[r²SCAN] tungsten cobalt boride W2CoB2 (Immm): r2SCAN full-QHA average linear CTE at 300 K = 5.7 ppm/K, absolute ratio of negative- to positive-Grüneisen mode contributions to thermal expansion at 300 K, calculated with r²SCAN = 0.00 %
[r²SCAN] Ca2ZrTiSi2O10 (P-1): r2SCAN full-QHA average linear CTE at 300 K = 6.7 ppm/K, absolute ratio of negative- to positive-Grüneisen mode contributions to thermal expansion at 300 K, calculated with r²SCAN = 1 %
[r2SCAN+rVV10] Ga2GeTe (I-42d): r2SCAN full-QHA average linear CTE at 300 K = 8.3 ppm/K, absolute ratio of negative- to positive-Grüneisen mode contributions to thermal expansion at 300 K, calculated with r²SCAN = 9 %
[r²SCAN] WFe2 intermetallic (P6_3/mmc): r2SCAN full-QHA average linear CTE at 300 K = 5.5 ppm/K, absolute ratio of negative- to positive-Grüneisen mode contributions to thermal expansion at 300 K, calculated with r²SCAN = 0.00 %
[r²SCAN] CaPdBi intermetallic (Pnma): r2SCAN full-QHA average linear CTE at 300 K = 18.7 ppm/K, absolute ratio of negative- to positive-Grüneisen mode contributions to thermal expansion at 300 K, calculated with r²SCAN = 0.00 %
[r²SCAN] NaHgPO4 (Cmcm): r2SCAN full-QHA average linear CTE at 300 K = 18.9 ppm/K, absolute ratio of negative- to positive-Grüneisen mode contributions to thermal expansion at 300 K, calculated with r²SCAN = 0.00 %, lowest linear thermal expansion coefficient in any direction at 300 K (r2SCAN) = 5.1 ppm/K, largest principal thermal expansion coefficient at 300 K calculated with r2SCAN = 23.9 ppm/K
[r²SCAN] strontium bismuth oxide SrBiO3 (P2_1/c): r2SCAN full-QHA average linear CTE at 300 K = 11.7 ppm/K, absolute ratio of negative- to positive-Grüneisen mode contributions to thermal expansion at 300 K, calculated with r²SCAN = 0.00 %
[r²SCAN] barium gadolinium zinc germanide BaGdZn2Ge2 (P6_3/mmc): r2SCAN full-QHA average linear CTE at 300 K = 13.5 ppm/K, absolute ratio of negative- to positive-Grüneisen mode contributions to thermal expansion at 300 K, calculated with r²SCAN = 0.00 %